First-principles data

## polar orthorhombic (Pca21) ZrO<sub>2</sub> with Mg on 6.25% of the cation sites and Mo on 6.25% of the cation sites, cell and ions relaxed to zero stress, single Zr<sub>28</sub>Mg<sub>2</sub>Mo<sub>2</sub>O<sub>64</sub> SQS cell, single-domain state, 1 along the long axis, 3 along P measured from the fluorite phase
DFT-LDA results
remark: not checked against measurements
elastic constant C<sub>11</sub>: 360 GPa
elastic constant C<sub>22</sub>: 369 GPa
elastic constant C<sub>33</sub>: 356 GPa
elastic constant C<sub>23</sub>: 124 GPa
elastic constant C<sub>13</sub>: 111 GPa
elastic constant C<sub>12</sub>: 146 GPa